DFT results

Measurements on CuInTe2 (I-42d) find a density of 6.1 g/cm³ (chalcopyrite) and a cohesive energy of 2.78 eV per atom (heat of atomization). r2SCAN+rVV10 gives chalcopyrite CuInTe2 a density of 6.04 g/cm³, an E_compound − E_competing phases of -27 meV atom⁻¹ and an E_coh of 3.28 eV atom⁻¹. r2SCAN+rVV10 predicts that B2CS (#122) has a density of 3.10 g/cm³, an E_compound − E_competing phases of 51 meV atom⁻¹ and an E_coh of 6.10 eV atom⁻¹. r2SCAN predicts that Ti3VN4 (#221) has a density of 5.54 g/cm³, an E_compound − E_competing phases of 1 meV atom⁻¹, an E_coh of 6.53 eV atom⁻¹ and an electronic density of states at the Fermi level N(EF) of 0.29 per eV per atom. r2SCAN gives Hf2Nb2C3 (#12) a density of 10.22 g/cm³, an E_compound − E_competing phases of 19 meV atom⁻¹, an E_coh of 7.79 eV atom⁻¹ and an electronic density of states at the Fermi level N(EF) of 0.30 per eV per atom. r2SCAN+D4 gives P8Te3 (#166) a density of 4.58 g/cm³, an E_compound − E_competing phases of 218 meV atom⁻¹ and an electronic density of states at the Fermi level N(EF) of 0.34 per eV per atom. r2SCAN gives Os3Ge7 (#229) a density of 10.78 g/cm³, an E_compound − E_competing phases of 57 meV atom⁻¹, an E_coh of 5.15 eV atom⁻¹ and an electronic density of states at the Fermi level N(EF) of 0.45 per eV per atom. rev-vdW-DF2 gives Th2IrBr2 (#166) a density of 8.92 g/cm³, an E_compound − E_competing phases of -58 meV atom⁻¹ and an electronic density of states at the Fermi level N(EF) of 0.58 per eV per atom. r2SCAN+U predicts that MnSc2O4 (Fd-3m) has a density of 4.01 g/cm³ and an E_compound − E_competing phases of 0 meV atom⁻¹. Experiment gives N2 (solid) a density of 1 g/cm³. r2SCAN+D4 gives N (R-3c) a density of 1.07 g/cm³ and an E_compound − E_competing phases of -36 meV atom⁻¹. r2SCAN predicts that RbZnPO4 (#4) has a density of 3.81 g/cm³, an E_compound − E_competing phases of -64 meV atom⁻¹ and an E_coh of 4.72 eV atom⁻¹. r2SCAN predicts that Ba2GaGeN (#11) has a density of 5.29 g/cm³, an E_compound − E_competing phases of -46 meV atom⁻¹ and an E_coh of 3.87 eV atom⁻¹. When Eu2GeS4 (P21) is measured, the density is 4.889 g/cm³ (α, monoclinic, 298 K, calculated from X-ray cell). r2SCAN predicts that Eu2GeS4 (P21) has a density of 4.88 g/cm³, an E_compound − E_competing phases of 5 meV atom⁻¹ and an E_coh of 4.46 eV atom⁻¹.